Computed values

Within r²SCAN+rVV10, amorphous Ta69Si23Al8 oxide (remark: a learned potential made the glass) is found to have a density of 5.99 g/cm³.

S0.4As0.37Ga0.23 glass was studied in r²SCAN+rVV10 (remark: a learned potential made the glass), where its density equals 3.854 g/cm³, its Young's modulus equals 34.021 GPa, its mean coordination equals 3.043, its mean bond length equals 2.366 Å and its formation energy equals -0.322 eV/atom.

Within r²SCAN+rVV10, PbO-Bi2O3-SiO2 glass (molar ratio 27.4:3.9:68.7) (remark: a learned potential made the glass) is found to have a density of 4.56 g/cm³.

Ti0.42N0.36Zr0.22 glass was studied in r2SCAN meta-GGA (remark: a learned potential made the glass), where its density equals 5.423 g/cm³, its mean coordination equals 10.01, its mean bond length equals 2.662 Å and its formation energy equals -1.160 eV/atom.

Within r2SCAN meta-GGA, glassy Ni0.6Nb0.31Mo0.09 (remark: a learned potential made the glass) is found to have a density of 9.04 g/cm³.

Within r²SCAN+rVV10, amorphous Al56Hf44 oxynitride with 50% N (remark: a learned potential made the glass) is found to have a density of 6.57 g/cm³.

silicon aluminum oxynitride glass (Si0.53Al0.47O0.706N0.706) was studied in r²SCAN+rVV10 (remark: a learned potential made the glass), where its density equals 2.97 g/cm³.

Within r²SCAN+rVV10, Te0.46Ge0.35Se0.19 glass (remark: a learned potential made the glass) is found to have a density of 5.09 g/cm³.